DFT results

compound  system  theory  remark  result
Si(111), with one H on each top Si atom  etch step (*Si)SiH3 + HF(g) + H2O(g) → *SiH + H2O(g) + SiH3F(g) (HF breaking the last Si-Si back bond, with H2O as the proton's relay), 1.15 nm² cell  HSE06-D3(BJ)//r²SCAN+rVV10 with a ωB97M-V cluster correction  not checked against measurements  co-adsorption energy of both molecules before reaction (negative if bound) -0.63 eV; reaction energy (from the separated reactants to the separated products) -0.96 eV; reaction energy (from the separated reactants to the adsorbed products, before desorption) -1.39 eV; desorption energy of both gaseous products 0.43 eV
amorphous SiO2 with 4.1 OH per nm²  etch step (*O)3Si(OH) + H2O(g) + H2O(g) → (*O)2Si(OH)2 + *OH + H2O(g) (H2O breaking the Si-O back bond, with a second H2O as the proton's relay), at the Si that starts bonded to O at 1.60, O at 1.63, O at 1.64 and O at 1.64 Å, whose 1.64 Å bond breaks, 1.45 nm² cell  RPBE//r²SCAN+rVV10  not checked against measurements; one patch of a glass that a learned potential made; one site of one small amorphous model; the surface is metastable, as it has a lower form  co-adsorption energy of both molecules before reaction (negative if bound) -0.64 eV; reaction energy (from the separated reactants to the separated products) 0.15 eV; reaction energy (from the separated reactants to the separated products, at the best site found) -0.79 eV; reaction energy (from the separated reactants to the adsorbed products, before desorption) -0.03 eV